Computed values

cubic SrTiO3 [Pm-3m, #221], indium on the titanium site (In_{Ti}), 25% In-doped | mBJ | maximum site-projected spin moment 0.132 μB